Computed values

| formula | system | functional | remark | electron affinity [eV] |
|---|---|---|---|---|
| Ga6SSe2Te3 | nanosheet | HSE06@PBE | doubtful | 3.81 |
| GeP | sheet, -1.2% biaxial strain in its plane | DFT (PBEsol) | - | 3.95 |
| PtTe2 (platinum ditelluride) | nanosheet | DFT (PBE) | - | 4.04 |
| HfPtS4 | nanosheet, +1.5% in-plane biaxial strain | HSE03 | - | 4.99 |
| MoTe4Br | sheet, +2% uniaxial strain in its plane, at right angles to a shortest lattice vector, other dimensions held | DFT (r2SCAN) | - | 3.98 |
| C2NbSb | nanosheet | HSE06@PBE | doubtful | 4.79 |
| BiInSe3 | sheet | DFT (PBE) | - | 5.99 |
| GeS (germanium(II) sulfide) | nanosheet, -1.2% in-plane biaxial strain | DFT (r2SCAN) | - | 3.38 |
| HfS2 (hafnium disulphide) | nanosheet, +4% uniaxial strain along the shortest lattice vector | DFT (PBE) | - | 5.03 |
| Sb2Se2Te | nanosheet | DFT (r2SCAN) | doubtful | 4.23 |
| Br4CuGa | nanosheet | optB88-vdW | - | 5.17 |
| SeTeW | nanosheet | DFT (LDA) | doubtful | 4.10 |
| ordered Sn0.75Ge0.25S2 | nanosheet, +1% uniaxial strain along the shortest lattice vector | DFT (PBE) | - | 5.86 |
| NaSbSeTe | nanosheet, -2.4% uniaxial strain along the shortest lattice vector | rev-vdW-DF2 | - | 4.49 |
| CrCl3 (chromium trichloride) | nanosheet, at the lattice parameters of CrBr3 | DFT (LDA) | - | 5.25 |
| Al4SSe2Te | nanosheet, +3% in-plane biaxial strain | DFT (LDA) | doubtful | 4.32 |
| AgBr4Sb | nanosheet | DFT (r2SCAN) | - | 4.60 |
| Ge2S5SbSc | nanosheet | RPBE | doubtful | 5.40 |
| Bi3SbTe6 | sheet, +1% uniaxial strain along a shortest lattice vector | rev-vdW-DF2 | doubtful | 4.64 |
| In4TeS3 | sheet, +2% biaxial strain in its plane | DFT (PBE) | doubtful | 3.92 |
| GaIn2SSe2 | nanosheet, +0.75% uniaxial strain along the shortest lattice vector | DFT (PBEsol) | - | 4.49 |
| PtS2 (platinum(IV) sulfide) | nanosheet | DFT (PBEsol) | - | 4.55 |
| Ge2P3Si | nanosheet, +1.5% in-plane biaxial strain | DFT (PBE) | - | 4.13 |
| PbI2 | sheet | DFT (LDA) | - | 4.00 |